Computed values

According to r²SCAN, Ir2ZnIn in P4/mmm has a calculated band gap including spin-orbit coupling of 0.00 eV.

According to r²SCAN+rVV10, monoclinic Na2ScPaTe4 in P2/m, #10 has a calculated band gap including spin-orbit coupling of 0.00 eV.